DFT results

| compound | symmetry | functional | result |
|---|---|---|---|
| tetragonal CuCoLa2 | #123 | r²SCAN | average volume of lanthanum atoms by Bader partitioning 23.5 Å³; average volume of cobalt atoms by Bader partitioning 23.3 Å³; average volume of copper atoms by Bader partitioning 23.9 Å³ |
| Zr4FePt | P4/mcc | r²SCAN | average volume of zirconium atoms by Bader partitioning 18.4 Å³; average volume of iron atoms by Bader partitioning 20.5 Å³; average volume of platinum atoms by Bader partitioning 24.4 Å³ |
| TiPdCuAu | I-4m2 | r²SCAN | average volume of titanium atoms by Bader partitioning 9.7 Å³; average volume of palladium atoms by Bader partitioning 17.3 Å³; average volume of copper atoms by Bader partitioning 12.4 Å³; average volume of gold atoms by Bader partitioning 19.7 Å³ |
| merwinite (tricalcium magnesium disilicate) | - | r²SCAN | average volume of calcium atoms by Bader partitioning 11.9 Å³; average volume of magnesium atoms by Bader partitioning 4.5 Å³; average volume of silicon atoms by Bader partitioning 2.7 Å³; average volume of oxygen atoms by Bader partitioning 14.8 Å³ |
| Mg2CuIn | I4/mmm | r²SCAN | average volume of magnesium atoms by Bader partitioning 6.8 Å³; average volume of copper atoms by Bader partitioning 25.6 Å³; average volume of indium atoms by Bader partitioning 35.6 Å³ |
| tetragonal Al2CuPd3 | #123 | r²SCAN | average volume of palladium atoms by Bader partitioning 19.7 Å³; average volume of copper atoms by Bader partitioning 11.5 Å³; average volume of aluminum atoms by Bader partitioning 6.1 Å³ |
| ZrTe2Br5 | C2/m | r²SCAN+rVV10 | average volume of zirconium atoms by Bader partitioning 12.8 Å³; average volume of tellurium atoms by Bader partitioning 35.0 Å³; average volume of bromine atoms by Bader partitioning 36.5 Å³ |
| rhombohedral PdCs6Sb2 | #166 | r²SCAN+rVV10 | average volume of cesium atoms by Bader partitioning 41.7 Å³; average volume of palladium atoms by Bader partitioning 35.2 Å³; average volume of antimony atoms by Bader partitioning 56.1 Å³ |
| monoclinic C13H18N2O | #4 | r²SCAN+rVV10 | average volume of carbon atoms by Bader partitioning 9.4 Å³; average volume of hydrogen atoms by Bader partitioning 6.3 Å³; average volume of oxygen atoms by Bader partitioning 17.2 Å³; average volume of nitrogen atoms by Bader partitioning 12.6 Å³ |
| orthorhombic BiSnLa4O | #63 | r²SCAN+rVV10 | average volume of lanthanum atoms by Bader partitioning 25.9 Å³; average volume of tin atoms by Bader partitioning 45.1 Å³; average volume of bismuth atoms by Bader partitioning 45.8 Å³; average volume of oxygen atoms by Bader partitioning 13.0 Å³ |
| triclinic C6H14Cl3N2NaO8 | #2 | r²SCAN+rVV10 | average volume of sodium atoms by Bader partitioning 9.0 Å³; average volume of carbon atoms by Bader partitioning 7.1 Å³; average volume of oxygen atoms by Bader partitioning 19.6 Å³; average volume of nitrogen atoms by Bader partitioning 15.4 Å³; average volume of hydrogen atoms by Bader partitioning 2.1 Å³; average volume of chlorine atoms by Bader partitioning 27.5 Å³ |
| Cs3KOs2O8 | P-3m1 | r²SCAN | average volume of cesium atoms by Bader partitioning 35.4 Å³; average volume of potassium atoms by Bader partitioning 18.8 Å³; average volume of osmium atoms by Bader partitioning 14.5 Å³; average volume of oxygen atoms by Bader partitioning 18.5 Å³ |
| monoclinic CdAg2SiTeS3 | #8 | r²SCAN | average volume of silver atoms by Bader partitioning 22.2 Å³; average volume of cadmium atoms by Bader partitioning 21.5 Å³; average volume of silicon atoms by Bader partitioning 8.2 Å³; average volume of tellurium atoms by Bader partitioning 37.9 Å³; average volume of sulfur atoms by Bader partitioning 27.2 Å³ |
| hexagonal ordered W0.25Mo0.75Se2 | #187 | r²SCAN+rVV10 | average volume of tungsten atoms by Bader partitioning 14.2 Å³; average volume of molybdenum atoms by Bader partitioning 13.8 Å³; average volume of selenium atoms by Bader partitioning 24.0 Å³ |
| ScAu3Zn2 | P-3m1 | r²SCAN | average volume of scandium atoms by Bader partitioning 10.3 Å³; average volume of gold atoms by Bader partitioning 22.1 Å³; average volume of zinc atoms by Bader partitioning 12.4 Å³ |
| InGa5 | Immm | r²SCAN | average volume of indium atoms by Bader partitioning 26.1 Å³; average volume of gallium atoms by Bader partitioning 19.1 Å³ |
| monoclinic Zn4Au2Cu3 | #12 | r²SCAN | average volume of copper atoms by Bader partitioning 12.3 Å³; average volume of gold atoms by Bader partitioning 19.7 Å³; average volume of zinc atoms by Bader partitioning 12.0 Å³ |
| Sc2Ni3B6 | Cmmm | r²SCAN | average volume of scandium atoms by Bader partitioning 9.6 Å³; average volume of nickel atoms by Bader partitioning 11.1 Å³; average volume of boron atoms by Bader partitioning 8.8 Å³ |
| tetragonal NbTaCoO6 | #102 | r²SCAN+U | average volume of cobalt atoms by Bader partitioning 9.2 Å³; average volume of tantalum atoms by Bader partitioning 9.0 Å³; average volume of niobium atoms by Bader partitioning 8.9 Å³; average volume of oxygen atoms by Bader partitioning 12.7 Å³ |
| triclinic RhK3O4 | #2 | r²SCAN | average volume of potassium atoms by Bader partitioning 19.4 Å³; average volume of rhodium atoms by Bader partitioning 12.6 Å³; average volume of oxygen atoms by Bader partitioning 16.3 Å³ |
| C2H8CdN4O8Re2S2 | P21/c | r²SCAN+rVV10 | average volume of cadmium atoms by Bader partitioning 15.8 Å³; average volume of rhenium atoms by Bader partitioning 11.5 Å³; average volume of carbon atoms by Bader partitioning 6.2 Å³; average volume of oxygen atoms by Bader partitioning 16.9 Å³; average volume of nitrogen atoms by Bader partitioning 15.7 Å³; average volume of hydrogen atoms by Bader partitioning 2.8 Å³ |
| orthorhombic Bi2Ac3Te | #71 | r²SCAN+rVV10 | average volume of actinium atoms by Bader partitioning 29.2 Å³; average volume of bismuth atoms by Bader partitioning 50.5 Å³; average volume of tellurium atoms by Bader partitioning 47.4 Å³ |
| Fe8Si | I4/mmm | r²SCAN | average volume of iron atoms by Bader partitioning 11.5 Å³; average volume of silicon atoms by Bader partitioning 13.3 Å³ |
| tetragonal Rb10O3Br4 | #139 | r²SCAN+rVV10 | average volume of rubidium atoms by Bader partitioning 29.2 Å³; average volume of oxygen atoms by Bader partitioning 20.0 Å³; average volume of bromine atoms by Bader partitioning 49.8 Å³ |